According to r2SCAN, Zr6CoSe2 [P-62m] has a real permittivity ε′ at 633 nm of -1.6 and an imaginary dielectric function ε2(633 nm) of 25. According to r2SCAN, MoMn2B4 [Immm] has a real permittivity ε′ at 633 nm of 2.5 and an imaginary dielectric function ε2(633 nm) of 23. According to r2SCAN, Ir5Ga [Cmmm] has a real permittivity ε′ at 633 nm of -9.0 and an imaginary dielectric function ε2(633 nm) of 41. At the r2SCAN level, NiAs-type iron mononitride shows a real permittivity ε′ at 633 nm of -5.3 and an imaginary dielectric function ε2(633 nm) of 22. At the r2SCAN level, Mg2Pt3Ge2 [R3m] shows a real permittivity ε′ at 633 nm of -7.5 and an imaginary dielectric function ε2(633 nm) of 16. At the r2SCAN level, Zn3Al [Pmmm] shows a real permittivity ε′ at 633 nm of -27 and an imaginary dielectric function ε2(633 nm) of 8.8. At the r2SCAN level, Ni5Cu3Zn3 [P1] shows a real permittivity ε′ at 633 nm of -7.2 and an imaginary dielectric function ε2(633 nm) of 18. According to r2SCAN+rVV10, AISe [P3m1] has a real permittivity ε′ at 633 nm of 8.0 and an imaginary dielectric function ε2(633 nm) of 2.0. According to r2SCAN, Dy2Pt7In16 [Cmmm] has a real permittivity ε′ at 633 nm of 0.10 and an imaginary dielectric function ε2(633 nm) of 23. According to r2SCAN, ZrTa14W [Cmmm] has a real permittivity ε′ at 633 nm of -4.5 and an imaginary dielectric function ε2(633 nm) of 7.6. According to r2SCAN, HfTa4W [C2/m] has a real permittivity ε′ at 633 nm of -4.5 and an imaginary dielectric function ε2(633 nm) of 14. According to r2SCAN, Sc2Cu2Ga [Immm] has a real permittivity ε′ at 633 nm of -8.5 and an imaginary dielectric function ε2(633 nm) of 13. According to r2SCAN, TiGaAl4 [Cmc21] has a real permittivity ε′ at 633 nm of -2.0 and an imaginary dielectric function ε2(633 nm) of 34. According to r2SCAN, Au5Ge2Sb2 [C2/m] has a real permittivity ε′ at 633 nm of -12 and an imaginary dielectric function ε2(633 nm) of 21. At the r2SCAN level, TiTa5C4 [C2/m] shows a real permittivity ε′ at 633 nm of 6.0 and an imaginary dielectric function ε2(633 nm) of 21. According to r2SCAN, Lu2Ni2In [Cmmm] has a real permittivity ε′ at 633 nm of -6.0 and an imaginary dielectric function ε2(633 nm) of 15. According to r2SCAN, Sc2NiIr [Fm-3m] has a real permittivity ε′ at 633 nm of -3.6 and an imaginary dielectric function ε2(633 nm) of 8.6. At the r2SCAN+rVV10 level, Sr4As2N [I4/mmm] shows a real permittivity ε′ at 633 nm of 4.9 and an imaginary dielectric function ε2(633 nm) of 0.63. At the r2SCAN level, SrRh3Ge2 [P6/mmm] shows a real permittivity ε′ at 633 nm of -3.0 and an imaginary dielectric function ε2(633 nm) of 19. At the r2SCAN level, NaHg6F12 [R-3] shows a real permittivity ε′ at 633 nm of 1.4 and an imaginary dielectric function ε2(633 nm) of 0.18. According to r2SCAN, Zr6AlP2 [P-62m] has a real permittivity ε′ at 633 nm of -6.8 and an imaginary dielectric function ε2(633 nm) of 27. According to r2SCAN, Nb6Mo5Ge [Immm] has a real permittivity ε′ at 633 nm of -0.59 and an imaginary dielectric function ε2(633 nm) of 34. At the r2SCAN level, ordered Hf0.5Zr4.5Sn [P4/mmm] shows a real permittivity ε′ at 633 nm of -2.2 and an imaginary dielectric function ε2(633 nm) of 20. At the r2SCAN level, palladium monotelluride [R3m] shows a real permittivity ε′ at 633 nm of -4.8 and an imaginary dielectric function ε2(633 nm) of 20.